MnTaV (Imma, no. 74) / HSE06 / frequency of the lowest Γ-point optical mode (negative values denote imaginary frequencies) 148.5 1/cm
B4MoNbTi2 (Amm2, no. 38) / PET-MAD-S 1.6 (machine-learned potential) / frequency of the lowest Γ-point optical mode (negative values denote imaginary frequencies) 190.9 1/cm
S4Te3Y4 (C2/m, no. 12) / PBEsol / frequency of the lowest Γ-point optical mode (negative values denote imaginary frequencies) -32.62 1/cm / direction-averaged optical dielectric constant 9.165 / directionally averaged long-wavelength refractive index 3.027
Hf2Pt3 (I4/mmm) / PBEsol / frequency of the lowest Γ-point optical mode (negative values denote imaginary frequencies) 75.53 1/cm
AsCu3S4 (P-43m, no. 215) / PET-OMAD-S (machine-learned potential) / frequency of the lowest Γ-point optical mode (negative values denote imaginary frequencies) 73.63 1/cm
Cs2AuBr (P4/mmm), on the lattice of Cs2AuCl / SevenNet-l3i5 (machine-learned potential) / frequency of the lowest Γ-point optical mode (negative values denote imaginary frequencies) 35.30 1/cm
ordered In0.25Ga0.75As0.25Sb0.75 (P3m1, no. 156) / HSE06 / frequency of the lowest Γ-point optical mode (negative values denote imaginary frequencies) 33.43 1/cm
NaPt2S3 (R-3m), on the lattice of NaPt2Se3 / r²SCAN / frequency of the lowest Γ-point optical mode (negative values denote imaginary frequencies) 34.79 1/cm
MgI2 (P63mc) / rev-vdW-DF2 / frequency of the lowest Γ-point optical mode (negative values denote imaginary frequencies) 18.28 1/cm / lattice thermal conductivity at room temperature, averaged over x, y and z 2.447 W/m·K / lattice thermal conductivity perpendicular to the c axis at room temperature 3.402 W/m·K / average κL at room temperature (isotopically pure) 2.449 W/m·K
Ag2O2Pb (C2/c, no. 15), under biaxial strain of +2.4% in the (010) plane / PBEsol / frequency of the lowest Γ-point optical mode (negative values denote imaginary frequencies) 41.47 1/cm
FeMn3Sc2 (R-3m, no. 166) / SevenNet-0 (machine-learned potential) / frequency of the lowest Γ-point optical mode (negative values denote imaginary frequencies) 134.2 1/cm
Bi2CaGa2O7 (R32, no. 155) / PBEsol / frequency of the lowest Γ-point optical mode (negative values denote imaginary frequencies) -78.79 1/cm / direction-averaged optical dielectric constant 4.105 / directionally averaged long-wavelength refractive index 2.026 / optical birefringence (extraordinary minus ordinary) -0.182
AuRbS2Zn (Cmme, no. 67) / MACE-MPA-0 (machine-learned potential) / frequency of the lowest Γ-point optical mode (negative values denote imaginary frequencies) 18.90 1/cm
ordered In0.8Al0.2P0.8Sb0.2 (Imm2, no. 44), -0.75% uniaxial strain parallel to [010] / PBEsol / frequency of the lowest Γ-point optical mode (negative values denote imaginary frequencies) 34.02 1/cm
LiPSr (P-6m2, no. 187), under biaxial strain of +1.2% in the (11-20) plane / CHGNet 0.3.0 (machine-learned potential) / frequency of the lowest Γ-point optical mode (negative values denote imaginary frequencies) 106.2 1/cm
Hf3Se8W (P-6m2, no. 187), at the lattice parameters of WHf3S8 / r2SCAN+rVV10 / frequency of the lowest Γ-point optical mode (negative values denote imaginary frequencies) 16.93 1/cm